Q: What does PBEsol give for rutile TiO₂ with 1 Ti replaced by Ca and 1 oxygen vacancy in a supercell of 12 formula units (lowest-energy configuration in the search, zero-stress geometry, symmetry P1, a ≤ b along the parent rutile axes) (remark: not checked against measurements; the rutile cell is partly reconstructed; the rutile cell can't hold a distortion that may lower it; functionals disagree on whether it's polar; the cell is polar, so this may be a frozen ferroelectric's response; undoped rutile TiO2 comes out much too soft; includes local shifts around the defects)?
A: The point-charge polarization with formal ionic charges is 19.4 μC/cm².

Q: What does HSE06-D3(BJ)//r²SCAN+rVV10 give for the etch step CH2F2(g) → CH2F (on 1 Hf and 1 O) + F (on 1 Hf) (CH2F2 breaking its C-F bond) on bare a-HfO₂ (surface unit cell of 1.19 nm²) (remark: not checked against measurements; one patch of a glass that a learned potential made)?
A: The E_ads of the reactant prior to reaction (more negative = stronger binding) is -0.85 eV and the energy of reaction, separated reactants to product is -2.96 eV.

Q: What does PBEsol on rescaled r²SCAN geometries give for an isolated 1.55 nm thick (111) slab of cubic NiSi₂ (nickel silicide) in #225 (15 atomic layers thick, terminated on each side by Si 0.78 Å above the next Ni plane before relaxation, current in the [101̄] direction at 300 K) (remark: not checked against measurements)?
A: The ballistic conductance per unit width for a Fermi level shift of -0.2 eV is 8.03 G₀/nm, the ballistic conductance per unit width for a Fermi level shift of -0.1 eV is 8.79 G₀/nm, the ballistic conductance per unit width for a Fermi level shift of +0.1 eV is 10.4 G₀/nm and the ballistic conductance per unit width for a Fermi level shift of +0.2 eV is 10.4 G₀/nm.

Q: What does r²SCAN give for an In atom (with a share of the trapped electrons; neighbours O at 2.10, 2.13, 2.15 and 2.20 Å; nearest metal Ga at 2.97 Å; 3.29 Å from the defect) at interstitial H (charge -1; as a hydroxyl; nearest metals Zn at 2.4 Å, Ga at 2.4 Å, Zn at 2.7 Å, In at 3.1 Å and In at 3.3 Å) in am-InGaZnO₄ (remark: not checked against measurements; a learned potential made the glass; metals trap two of the electrons, and in HSE06 such forms are almost never as stable as charge +1; includes a lasting rearrangement of the glass; without the cell's charged background, about 0.2 eV higher per unit of positive charge; with the core hole its sign may differ)?
A: The initial-state In 1s core-level binding energy shift relative to the In average in the defect-free film is 0.18 eV and the initial-state contribution to the In 1s binding energy shift, referenced to the same atom with no defect present is 0.58 eV.

Task: estimate the rev-vdW-DF2 result for cyclo[CH(CH₃)CH₂CH₂CH₂CH₂]_ads → cyclo[C(CH₃)CH₂CH₂CH₂CH₂]_ads + H_ads at the ruthenium (0001) surface (remark: this method missed its lab check).
Answer: activation energy from the adsorbed reactant 0.79 eV and transition-state energy referenced to the vapour-phase reactant 0.02 eV

Task: estimate the PBE0-D3(BJ) result for gaseous [Be(NEt2)2]2.
Answer: molecular dipole 0.64 D, HOMO level -5.56 eV, calculated ε_LUMO − ε_HOMO 5.32 eV, zero-point correction 1484.4 kJ mol⁻¹, standard molar entropy S°_m(298 K) 760 J/(mol K) and ω of the strongest IR band (harmonic) 3120 cm^-1

Task: estimate the optB88-vdW//rev-vdW-DF2 result for the reaction SiH2Cl2(g) → 1/2 Si(s) + 1/2 SiCl4(g) + H2(g) (remark: not checked against measurements).
Answer: ΔE_elec of reaction -0.08 eV, ΔG at 200 °C with each gas at 1 bar -0.26 eV, ΔG at 300 °C with each gas at 1 bar -0.29 eV and ΔG at 400 °C with each gas at 1 bar -0.32 eV

Q: What does PBEsol on rescaled r²SCAN geometries give for a free-standing wire, 0.48 nm across and running along [110], of cubic Ag in #225 (periodic cell of 3 atoms, current parallel to the wire, at 300 K) (remark: not checked against measurements)?
A: The ballistic conductance Gb is 3.00 G₀, the ballistic conductance per unit cross-sectional area is 1.33 ×10¹⁵ S/m², the bulk-normalized ballistic conductance per area is 1.44 and the CRTA conductivity divided by the bulk value at identical τ is 1.13.

Task: estimate the r²SCAN-D4//ωB97X-D3(BJ) result for the ionizing electron–molecule collision e + Pd(O₂CH) → O₂CH + Pd⁺ + 2e in the gas phase (remark: not checked against measurements).
Answer: thermodynamic threshold energy at 0 K 11.46 eV

Task: estimate the ωB97M-V/SMD//B3LYP-D4 with no outer waters result for the aqueous species Hf(C₂O₄)(OH)₃(H₂O)⁻ (distorted octahedral, singlet, ligand bound by 2 carboxyl O; ligand, in any protonation state: oxalate).
Answer: Hf IAO atomic charge 1.72 e, intrinsic atomic orbital charge on the oxalate ligand -1.44 e, IAO group charge averaged over the hydroxide ligands -0.48 e, net IAO charge on the coordinated water molecule 0.17 e and net atomic charge of the most positive H from IAO population analysis 0.437 e

Task: estimate the HSE06 ΔSCF on r²SCAN+rVV10 geometries result for a surface O atom (bonded to H and Si; donating an H bond to O; 0.8 Å below the adsorbate-free surface's top heavy atom) beside reacted HCOOH (split into CHO2 (on Si) and H (on O)) on dehydrated amorphous SiO₂ surface exposing strained silicon atoms and bearing 1.4 free OH groups per square nanometer (θ = 0.69 nm⁻²) (remark: its lab check passed, but had no case like this; one small patch, and a learned potential made the glass; the surface is metastable, as it has a lower form; other products may be lower).
Answer: oxygen 1s ionisation energy referred to the adsorbate-free surface's vacuum level after calibration against a single measured line 538.05 eV and O 1s relative binding energy (substrate line set to zero) -0.11 eV

Q: What does RPBE//rev-vdW-DF2 give for the (111) surface of CuAl in C2/m (outer planes as cut: Cu/Al/Al/Cu2 at depths of 0.0/0.7/0.8/1.1 Å, axes: 12.1 × 4.1 × 6.9 Å) (remark: not checked against measurements)?
A: The γ_surf is 1.28 J m-2.